formula	symmetry	system	theory	remark	result
PtAl$_2$	Fm-3m	bound Cl–vacancy pair, with the vacancy on the Pt site,, Cl coordination: 8 Al, incl. E$_f$(V_Pt) vs. elemental Pt, Cl source: Cl$_2$ gas	RPBE on rescaled r2SCAN geometries	not checked against measurements	solution energy without ZPE correction 2.28 eV; solution energy with zero-point vibrational energy (ZPVE) evaluated at the r2SCAN level 2.28 eV
Ti2AlN	P63/mmc	H trapped at a vacancy of N, H next to 6 Ti, including the vacancy's formation, H taken from H2 gas, removed N referred to the pure element	r2SCAN+rVV10 on rescaled r2SCAN geometries	not checked against measurements	solution energy without ZPE correction 4.21 eV; solution energy with zero-point vibrational energy (ZPVE) evaluated at the r2SCAN level 4.23 eV
Ta$_5$N$_6$	P6$_3$/mcm	aluminum incorporated on the tantalum sublattice, most favorable crystallographically distinct site	PBEsol on r2SCAN geometries	not checked against measurements	heat of solution of aluminum (references: bulk Al and bulk Ta) -0.41 eV
CoSi$_2$	Fm-3m	aluminum incorporated on the silicon sublattice	RPBE on r2SCAN geometries	not checked against measurements	heat of solution of aluminum (references: bulk Al and bulk Si) 0.13 eV
amorphous C$_{96}$H$_{54}$ (a-C:H, [H] = 36 at.%)	-	one HCl molecule, most favorable site in one cell, center to nearest glass atom 2.78 Å before insertion, shortest contact after insertion 2.22 Å for H–C	rev-vdW-DF2 on r2SCAN+rVV10 geometries	not checked against measurements; the glass is a bond-switching model; for the intact gas, which may also react with the glass	energy of solution from the gas phase (negative if energetically favourable) -0.61 eV
boron-doped amorphous silica (4 B per 15 Si, Si$_{30}$B$_8$O$_{72}$ supercell)	-	one H2 molecule, most favorable site in one cell, center to nearest glass atom 2.95 Å before insertion, shortest contact after insertion 2.78 Å for H–O	r2SCAN+rVV10	not checked against measurements; the glass is a bond-switching model	energy of solution from the gas phase (negative if energetically favourable) -0.13 eV; E$_{sol}$(with ZPE) − E$_{sol}$(without ZPE) 0.05 eV
ZrB2	P6/mmm	H trapped at a vacancy of Zr, H next to 1 B, including the vacancy's formation, H taken from H2 gas, removed Zr referred to the pure element	r2SCAN+rVV10 on rescaled r2SCAN geometries	not checked against measurements	solution energy without ZPE correction 5.61 eV; solution energy with zero-point vibrational energy (ZPVE) evaluated at the r2SCAN level 5.70 eV
an extra Mo atom in amorphous SiOCN with 11% H	-	charge +1, Fermi level at mid-gap, mean over cells' lowest sites	PBEsol on r2SCAN geometries	not checked against measurements; the glass is a bond-switching model	incorporation energy with respect to bulk Mo 4.82 eV; E$_{sol}$ (ref. free Mo atom) -2.29 eV